Sn$_2$GeSb$_6$Se$_6$Te$_6$, 2D sheet
functional: DFT-PBE
remark: doubtful: the cell and its end members may not have kept one structure
E$_{mix}$ (reference: GeSb$_2$Se$_2$Te$_2$ and SnSb$_2$Se$_2$Te$_2$ sheets of the same type): -1.472 meV per atom